First-principles data

DFT (PBE) gives BrMg$_2$P in Cm, #8 (biaxially strained by -3% in the ordered crystal's own (11$\bar{2}$0) plane) a lattice constant a of 7.197 Å, a lattice constant b of 4.373 Å and a lattice constant c of 7.330 Å.
DFT (PBEsol) gives GeHf$_2$O$_8$Si in Cmmm, #65 a density of 7.718 g/cm³, a mean distance to the nearest neighbour of 1.871 Å, a lattice constant a of 6.414 Å, a lattice constant b of 6.555 Å, a lattice constant c of 5.994 Å and a mean distance from Hf to its 6 nearest neighbours of 2.053 Å.